DFT results

first-order saddle point on the gas-phase protolysis pathway from RhF6 + CH3CH2OH to Rh(CH3CH2O)F5 + HF, doublet path, step 1 of 2 / ωB97X-D3(BJ) (remark: spin-contaminated) / H-F distance (bond that the reaction forms) 1.88 Å / H-F Mayer bond order (bond that the reaction forms) 0.06